Simulation summary

Within r²SCAN+U, AgCoO₃ [P1̄] is found to have a heat of formation of -0.56 eV atom⁻¹. Within r2SCAN, Ir8In [I4/mmm] is found to have a heat of formation of 0.07 eV atom⁻¹. ZrTiGa [P4/nmm] was studied in r2SCAN, where its heat of formation equals -0.54 eV atom⁻¹. Within r2SCAN, YZr₅Al₃ [P6₃/mcm] is found to have a heat of formation of -0.33 eV atom⁻¹. ScRhCuZn [I4̄m2] was studied in r2SCAN, where its heat of formation equals -0.51 eV atom⁻¹. Within r2SCAN, Na₂Bi(CO₃)(PO₄) [P2₁/m] is found to have a heat of formation of -1.99 eV atom⁻¹. Within r2SCAN, CaCoIrAs₂ [I4̄m2] is found to have a heat of formation of -0.60 eV atom⁻¹. Rb2PtSb2 [Cmcm] was studied in r²SCAN+rVV10, where its heat of formation equals -0.56 eV atom⁻¹. Rb4U3NbO12 [Im-3m] was studied in r²SCAN+U, where its heat of formation equals -3.05 eV atom⁻¹. Within r²SCAN+rVV10, MgZn3Te4 [I-42m] is found to have a heat of formation of -0.64 eV atom⁻¹. Within r2SCAN, ScNi₄Ga [F4̄3m] is found to have a heat of formation of -0.41 eV atom⁻¹. Sr₂Ca₃Ga₂ [C2/m] was studied in r2SCAN, where its heat of formation equals -0.29 eV atom⁻¹. K₂TaBr₆ [P2₁/c] was studied in r²SCAN+rVV10, where its heat of formation equals -1.47 eV atom⁻¹. Ni8Ir2Zn [C2/m] was studied in r2SCAN, where its heat of formation equals -0.03 eV atom⁻¹. Within r2SCAN, Ca₃Ge₃Si [C2/m] is found to have a heat of formation of -0.56 eV atom⁻¹. NbPd₄Cu₂ [P1] was studied in r2SCAN, where its heat of formation equals -0.21 eV atom⁻¹. Within r2SCAN, Ba₃Au₃In [C2/m] is found to have a heat of formation of -0.73 eV atom⁻¹. Within r2SCAN, NaCd₂AlO₄ [I4̄2m] is found to have a heat of formation of -1.97 eV atom⁻¹. LiCaTiF6 [Cc] was studied in r²SCAN+U, where its heat of formation equals -3.76 eV atom⁻¹. Within r2SCAN, ZrPd₂Al₅ [I4/mmm] is found to have a heat of formation of -0.73 eV atom⁻¹. C₅H₂F₂N₂O₃ [P2₁/c] was studied in r²SCAN+rVV10, where its heat of formation equals -0.31 eV atom⁻¹. Within r2SCAN, Ti2CrCu [P4/mmm] is found to have a heat of formation of -0.01 eV atom⁻¹. Within r2SCAN, Fe₂CoAuN [P4/mmm] is found to have a heat of formation of -0.06 eV atom⁻¹. Ti₂NiSi₂ [P4/mbm] was studied in r2SCAN, where its heat of formation equals -0.76 eV atom⁻¹. Y₃AsTe₃ [P6₃/m] was studied in r²SCAN+rVV10, where its heat of formation equals -1.60 eV atom⁻¹. Ti₃Rh₂Zn [P3̄m1] was studied in r2SCAN, where its heat of formation equals -0.58 eV atom⁻¹. Ba₃Au₂ [P3̄m1] was studied in r2SCAN, where its heat of formation equals -0.64 eV atom⁻¹. Within r2SCAN, Sc₃RhGa₅ [Amm2] is found to have a heat of formation of -0.75 eV atom⁻¹. Within r2SCAN, eta-Mo₃Fe₃N is found to have a heat of formation of -0.13 eV atom⁻¹. Within r2SCAN, ordered Hf₀.₅Zr₀.₅Al [P4/mmm] is found to have a heat of formation of -0.43 eV atom⁻¹. Na4Pa3TaN8 [R-3m] was studied in r2SCAN, where its heat of formation equals -1.31 eV atom⁻¹. Within r²SCAN+rVV10, HgIn2Te2 [P21/m] is found to have a heat of formation of -0.27 eV atom⁻¹.